We ran r²SCAN+rVV10 on a free-standing (100) film of 6 cation layers cut from polar orthorhombic (Pca21) HfO2 (polar axis c, 1×2 cell, bare, doped with 1 N for O and 1 F for O per 51 Å² cell, dopants in the second cation layer) (remark: not checked against measurements; the doped film is only metastable) and found that its mean number of cations bound to F is 2, its mean bond length of F is 2.160 Å, its mean Bader charge of F is -0.81 e, its mean number of cations bound to N is 4, its mean bond length of N is 2.130 Å and its mean Bader charge of N is -1.67 e.